When the V_O-Sn_Hf complex in monoclinic HfO₂ in No. 14 (on O bonded to 3 Hf at 2.08 Å on average, magnetization 0 μB per cell at charge +2 and 1 μB per cell at charge +1, not the lowest-energy form at charge +2) is calculated with HISS (remark: one charge is never the lowest (negative U); such barriers missed their lab check, and real ones can be far lower), the Marcus capture barrier (electron capture at charge +2) is 0.20 eV.